the transition state of the gas-phase abstraction Rh(EtCp)(chd) + OH → Rh(cyclo[C(CH2CH2)CHCHCHCH])(chd) + H2O, doublet path; chd: 1,3-cyclohexadiene by ωB97X-D3(BJ) -> magnitude of the imaginary wavenumber 960 cm-1, Hirshfeld group charge Q of the atoms originating from the first reactant 0.14 e, α minus β electron population on the first reactant's atoms 0.39
melt-quenched amorphous InGaZnO₄ (quench rate 3 K/ps), In atom (neighbours O at 2.11, 2.14, 2.18 and 2.27 Å; H at 1.76 Å; nearest metal Zn at 2.91 Å; 1.76 Å from the defect) at an O vacancy holding two H (charge 0; as two H on metals; the missing O was bonded to 2 In and 2 Zn; nearest metals In at 2.0 Å, Zn at 2.0 Å, Zn at 2.2 Å, In at 2.7 Å and Ga at 3.3 Å) by LAK ΔSCF on r²SCAN geometries (remark: not checked against measurements; a learned potential made the glass) -> In 3d BE shift vs. mean In BE of the defect-free film -0.08 eV